HSE06+D3 predicts that strontium cadmium iodide (Sr2CdI6) in No. 162 has a crystal density of 4.376 g/cm3, a mean distance to the closest neighbouring atom of 3.092 Å, a cell length a of 7.998 Å, a c lattice constant of 7.186 Å and a mean interatomic distance between strontium and its 6 nearest neighbouring atoms of 3.280 Å.

HSE06+D3 gives yttrium oxide iodide in No. 59 a crystal density of 4.702 g/cm3, a mean distance to the closest neighbouring atom of 2.499 Å, a cell length a of 3.925 Å, a lattice parameter b of 4.160 Å, a c lattice constant of 10.03 Å and an avg. NN distance at the O site (4 neighbors) of 2.265 Å.

r²SCAN+D3(BJ) predicts that ordered AlClI0.5Br1.5 in No. 1 has a crystal density of 3.701 g/cm3, a mean distance to the closest neighbouring atom of 2.442 Å, a cell length a of 6.188 Å, a lattice parameter b of 6.372 Å, a c lattice constant of 6.674 Å and a mean interatomic distance between bromine and its 2 nearest neighbouring atoms of 2.503 Å.

r2SCAN predicts that Be4Se3O in No. 215 (-2% uniaxial strain along [110]) has a crystal density of 4.301 g/cm3, a mean distance to the closest neighbouring atom of 1.933 Å, a distance from selenium to the closest atom in its first coordination shell of 2.193 Å, a longest Se–X distance (X = first-shell neighbor) of 2.216 Å and a mean strain normal to the load axis of 0.395 %.